Simulation summary

DFT-r2SCAN run on tetragonal VMnCo2As2 (I-42d) finished: theoretical density = 7.40 g cm⁻³, formation energy with respect to competing phases = 13 meV per atom, cohesive energy (E_coh) = 4.23 eV per atom, DOS(E_F) = 0.42 per eV per atom
DFT-r2SCAN run on rhombohedral Lu2Ru3Zn3 (R-3m) finished: theoretical density = 10.88 g cm⁻³, formation energy with respect to competing phases = 154 meV per atom, cohesive energy (E_coh) = 4.20 eV per atom, DOS(E_F) = 0.42 per eV per atom